{"compound": "orthorhombic Ba2LaC10O3", "space_group": "#25", "system": "species: CO", "method": "DFT (r2SCAN)", "energy required to liberate one CO molecule [eV per molecule]": 3.85, "first-step weight loss due to CO release [%]": 3.9}